According to DFT (PBEsol), MgZn2O3 (Imm2) has a formation energy from the elements of -1.89 eV atom⁻¹. According to WC, Al2InGaSe6 (R3) (remark: doubtful: it includes the strain energy of another functional's geometry) has a formation energy from the elements of -0.62 eV atom⁻¹. According to TPSS, TiWCo6 (P4/mmm) (remark: doubtful: it includes the strain energy of another functional's geometry) has a formation energy from the elements of -0.18 eV atom⁻¹. According to PET-OMAD-S (machine-learned potential), SiC (Pmma) (remark: doubtful: it relaxed to a cell whose proportions differ from the given one's by over 8%) has a formation energy from the elements of 0.49 eV atom⁻¹. Experimentally, SiC (phase not stated) has a formation enthalpy of -0.338 eV/atom (298 K).